[HSE06 + SOC] junction between AlGaN (37.5% Al) and InAlN (25% In), pseudomorphic on Al0.0625Ga0.9375N(0001): computed E_g(Al0.375Ga0.625N) = 3.91 eV, computed E_g(In0.25Al0.75N) = 3.57 eV
[HSE06 + SOC] In0.25Al0.75N/AlN on Al0.75Ga0.25N(0001): computed E_g(In0.25Al0.75N) = 3.54 eV, computed E_g(AlN) = 5.50 eV
[HSE06 + SOC] junction between SiGe (18.75% Ge) and Si0.4375Ge0.4375Sn0.125, pseudomorphic on Si(110): computed E_g(Si0.8125Ge0.1875) = 0.955 eV